DFT results

Calculations on a scandium atom occupying a hafnium lattice site (ScHf) in Al₃Ti₂Hf₂ in #65 (substituted fraction x = 1/8) with HSE06 yield a substitution energy of 0.34 eV. Calculations on a silver atom occupying a zirconium lattice site (AgZr) in zirconium monosulfide (ZrS) in #129 (substituted fraction x = 1/16) with r2SCAN+SOC (remark: doubtful: it includes the strain energy of another functional's geometry) yield a substitution energy of 2.23 eV. Calculations on a lutetium atom occupying a barium lattice site (LuBa) in barium zinc diphosphate (BaZnP₂O₇) in #2 (substituted fraction x = 1/4) with BEEF-vdW (remark: doubtful: it includes the strain energy of another functional's geometry) yield a substitution energy of 2.74 eV. Calculations on an arsenic atom occupying a selenium lattice site (AsSe) (site 3 of 4) in Ga₇InSe₄S₄ in #6 (substituted fraction x = 1/8) with r2SCAN+D3(BJ)-ATM yield a substitution energy of 1.65 eV.